Computed values

Formula, Space group, Case, Functional, Remark, Result
La2Ru5Si4, Fmmm, "Au substituting for Ru (site 2 of 3), 5% Au", HSE, -, density of states within about 0.4 eV of the Fermi level 0.238 states/eV per atom
TaNb2W2Mo, Amm2, "neutral Nb vacancy (V_Nb) (14-fold site), 24-atom supercell", r2SCAN+SOC, -, density of states within about 0.4 eV of the Fermi level 0.746 states/eV per atom
PtMn, P4/mmm, "vanadium-for-Pt substitution, 1 in every 16 substituted", r²SCAN, -, density of states within about 0.4 eV of the Fermi level 0.444 states/eV per atom; spin polarisation near the Fermi level 9.68 %; net spin moment of the cell 2.539 μB; largest spin moment on one atom 3.766 μB
TiNiSi4, C2/m, "neutral Ni antisite on the Ti site (Ni_Ti), 36-atom supercell", r²SCAN, -, density of states within about 0.4 eV of the Fermi level 0.331 states/eV per atom
Sc5SiSe4, I4/m, -, WC, -, density of states within about 0.4 eV of the Fermi level 0.495 states/eV per atom
PtCu6Zn, P4/mmm, "neutral Cu vacancy (V_Cu) (site 1 of 2), 32-atom supercell", r2SCAN+SOC, -, density of states within about 0.4 eV of the Fermi level 0.279 states/eV per atom
Fe4Rh4Ni5, P-1, -, GGA-PBEsol, -, density of states within about 0.4 eV of the Fermi level 1.157 states/eV per atom; spin polarisation near the Fermi level -15.21 %; largest spin moment on one atom 2.788 μB
manganese pyroantimonate, Fd-3m, "neutral O vacancy (V_O) (4-fold site), 44-atom supercell", GGA-PBEsol, not the ground state, density of states within about 0.4 eV of the Fermi level 0.102 states/eV per atom; spin polarisation near the Fermi level -39.84 %; net spin moment of the cell 40.02 μB; largest spin moment on one atom 4.310 μB
TaNb2VN4, P-6m2, "neutral Ta antisite on the vanadium site (Ta_V), 32-atom supercell", r2SCAN+rVV10, -, density of states within about 0.4 eV of the Fermi level 0.123 states/eV per atom
BaPt2P2, I4/mmm, "neutral P antisite on the Pt site (P_Pt), 25-atom supercell", HISS, -, density of states within about 0.4 eV of the Fermi level 0.216 states/eV per atom
Zr6SnBi2, P31m, -, r2SCAN+SOC, -, density of states within about 0.4 eV of the Fermi level 0.606 states/eV per atom
L12 TiCo3, -, "Ni-for-Co substitution (Ni_Co), 1 in every 24 substituted", r²SCAN, doubtful, density of states within about 0.4 eV of the Fermi level 0.723 states/eV per atom; spin polarisation near the Fermi level -86.97 %; largest spin moment on one atom 1.401 μB